First-principles data

Compound, Symmetry, System, Method, Remark, Result
CaPt4Al6, P-6m2, "neutral antisite aluminum on the calcium sublattice, 66-atom host supercell, chemical potentials taken from the elemental phases", r²SCAN, -, defect formation enthalpy ΔH_f 3.02 eV
(001)-oriented Au4Cu4Sn surface, I4/m, 6.5 Å thin film, vdW-DF2, -, E_vac − E_F 5.01 eV
gadolinium(III) hydride (GdH3), P-3c1, "neutral gadolinium vacancy, 24-atom host supercell", HSE06, -, "near-Fermi-level density of states (DOS, window half-width ≈ 0.4 eV) 0.072 states/eV per atom; total spin moment per cell 34.31 μ_B; max. atomic spin moment m_s 6.923 μ_B"
(100)-oriented CoVO4 surface, C2/m, 5.5 Å thin film, HSE06, -, conduction band minimum below the vacuum level 5.91 eV
TiTe5, Cmcm, "nanosheet, 1 ML", LDA, -, calculated bandgap 0.00 eV
ZrTa3C4, I4/mmm, "neutral tantalum vacancy (site 2 of 2), 32-atom host supercell", PBEsol, -, "near-Fermi-level density of states (DOS, window half-width ≈ 0.4 eV) 0.254 states/eV per atom"
TiMnSe4, C2/m, -, vdW-DF, -, net spin moment 0.51 μB/atom
Y2NbIr4Si3, P-4m2, "Ga substituting for Si (5-fold site), 1 in 12", HISS, -, "near-Fermi-level density of states (DOS, window half-width ≈ 0.4 eV) 0.411 states/eV per atom"
(010)-oriented CaMg3Zn surface, P2_1/m, 8.5 Å thin film, vdW-DF-cx, -, surface energy per unit area 0.99 J/m^2
(110)-oriented Pd2AgSb surface, Fm-3m, 6.8 Å thin film, PET-MAD-S 1.6 (machine-learned potential), -, surface energy per unit area 0.91 J/m^2
Sc3SiC, Pm-3m, "arsenic-for-silicon substitution, 1/7 substitution", GAM, -, "near-Fermi-level density of states (DOS, window half-width ≈ 0.4 eV) 0.458 states/eV per atom"
(100)-oriented LaAuZn2In surface, I-4m2, 4.4 Å thin film, r²SCAN, doubtful, "near-Fermi-level density of states (DOS, window half-width ≈ 0.2 eV) 0.636 states/eV per atom"
Ag3Cu2, P4/nmm, -, MACE-MPA-0 (machine-learned potential), -, cell volume per atom 15.7 Å³/atom
Y4Sb3S, Cmmm, "neutral Y interstitial, 32-atom cell", PBEsol, -, "near-Fermi-level density of states (DOS, window half-width ≈ 0.4 eV) 0.393 states/eV per atom"
AgAuHg2S2, P-1, -, r²SCAN, doubtful: two programs disagree under PBEsol, average distance d_avg from Au to the 2 nearest atoms 2.312 Å
(100)-oriented EuPtGe3 surface, I4mm, 8.9 Å thin film, HSE06, -, net spin moment 1.39 μB/atom